Calculated properties

a free-standing ZrO2 slab (parent phase: polar orthorhombic Pca21, orientation: (100), cation layers: 4) (P ∥ c, 2 × (O → 2 F) per face, 26 Å² cell) was studied in LDA on r2SCAN+rVV10 geometries (remark: not checked against measurements; the bare film is only metastable), where its formation energy of the F-substituted slab from the clean slab and HF with loss of H2O, per O replaced by 2 F (negative if favourable) equals -2.566 eV.